Q: What does HSEsol give for CrAg2O4 (Cmcm, no. 63)?
A: The computed smallest direct gap is 2.162 eV.